DFT results

At the Boltzmann equation in r2SCAN+rVV10 level, CdI2-type magnesium iodide (P$\bar{3}$m1, no. 164) shows an off-diagonal share of the lattice thermal conductivity at 300 K from r2SCAN Boltzmann transport of 3.00 %, a κ$_{lat}$ anisotropy (most conductive over least conductive direction) at T = 300 K in r2SCAN with a dispersion correction of 5.3, a κ$_{lat}$ along the lowest-conductivity axis (T = 300 K, BTE, r²SCAN) of 0.71 W/m-K, a mode-averaged phonon linewidth normalized by frequency at 300 K in r2SCAN with van der Waals corrections of 6.5 % and a directionally averaged lattice thermal conductivity κ$_L$ at 300 K from the r2SCAN phonon BTE of 2.75 W/m-K.
According to r2SCAN meta-GGA, LaOSi (P$\bar{3}$m1, no. 164) has an incompressibility of 84 GPa.
At the r2SCAN meta-GGA level, the Ga$_3$MnNi$_4$(11$\bar{2}$0) surface (R$\bar{3}$m, no. 166) shows a surface energy σ of 1.45 J/m².
According to r2SCAN meta-GGA, wurtzite-stannite CZGS has a LTC in the direction of easiest heat flow at 300 K from the phonon Boltzmann equation at the r2SCAN level of 9.33 W/m-K.
According to r2SCAN+rVV10, GaGe$_2$Sn$_2$ (I$\bar{4}$, no. 82) has a computed energy band gap of 0.00 eV.
According to r2SCAN meta-GGA, Au$_2$Be$_3$Pd (P$\bar{3}$m1, no. 164) has a computed energy band gap of 0.00 eV.
According to HSE06 hybrid DFT, Fe$_4$SiTe$_2$Ti$_3$ (P3m1, no. 156) has a computed smallest valence-to-conduction band separation at the same k-point of 1.71 eV.
According to r2SCAN meta-GGA, neodymium orthoborate (NdBO$_3$) (Pnma, no. 62) has a heat of formation of -3.30 eV atom⁻¹.
According to HSE06 hybrid DFT, O$_5$PtRh$_2$ (C2/c, no. 15) has a computed energy band gap of 1.32 eV.
At the r2SCAN meta-GGA level, tribasic sodium phosphate (Na$_3$PO$_4$) (P$\bar{4}$3n, no. 218) shows a heat of formation of -2.33 eV atom⁻¹. Measurements on Na3PO4 (tetragonal, P-421c) find a formation enthalpy of -1917 kJ/mol (298 K).
According to r2SCAN meta-GGA, L12 FePt$_3$ has a ρ of 18.17 g/cm3, a ΔE vs. competing phases of -32 meV/atom, an atomization energy per atom of 5.73 eV atom⁻¹ and a density of states at the Fermi energy of 0.73 per eV per atom. Measurements on it find a density of 18.42 g/cm³ (isoferroplatinum, calculated from X-ray cell).
At the r2SCAN meta-GGA level, BeLi$_6$O$_4$ (C2/c, no. 15) shows a shear modulus G of 65 GPa and a Young's modulus E of 159 GPa.
According to r2SCAN+rVV10, AgPSe$_4$Zn (I$\bar{4}$, no. 82) has a volume per atom of 23.2 Å^3/atom.
According to r2SCAN+rVV10, antimony(V) sulfide (Sb$_2$S$_5$) (P2$_1$, no. 4) has a shear modulus G of 4 GPa and a Young's modulus E of 11 GPa.
At the r2SCAN+rVV10 level, Mg$_2$Ti$_6$Zn (I4/mmm, no. 139) (remark: the magnetic order is undecided) shows a max. atomic moment of 0.12 Bohr magnetons, a μ_0M_s of 0.02 T, a modulus of the electron spin polarization P(E$_F$) of 1 % and a magnetic energy difference ΔE = E$_{other}$ − E$_{FM}$ (lowest-energy other order) of 0.0 meV per magnetic atom.
At the PBEsol, with the gap widened to HSE06's level, AgCu$_2$TaTe$_4$ (P$\bar{4}$2m, no. 111) (carriers: holes) shows a high-frequency dielectric constant with the band gap corrected to the HSE06 value of 7.9 and a static relative permittivity ε$_r$ with the bandgap opened to match HSE06 of 8.4.